| Crystal | Case | Theory | Remark | Result |
|---|---|---|---|---|
| OH-covered SiO$_{2}$ (101) surface (α-cristobalite model) with 4.9 (Si-O)3Si-OH groups per nm² | etch step (*O)2(*S)SiF + HF(g) → (*O)(*S)SiF2 + *OH (HF breaking the Si-O back bond; S in place of one of the site's O neighbours), 1.63 nm² cell | RPBE//r²SCAN+rVV10 | not checked against measurements | binding energy of the reactant on the surface before reaction (negative if bound) -0.41 eV; ΔE from the separated reactants to the product 0.40 eV; ΔE$_{rxn}$ (separated reactants → product, most favourable site found) -0.03 eV |
| clean Si(001)-2×1, strained by −3.0% in its plane | reaction SiH3CH3(g) → SiH2CH3* + H* (dissociative adsorption) at the two atoms of one dimer (bare Si and bare Si), 2.22 nm² cell | RPBE//r²SCAN+rVV10 | not checked against measurements | pre-reaction adsorption energy, negative when bound -0.03 eV; ΔE$_{rxn}$ from the separated reactants to the product -1.56 eV |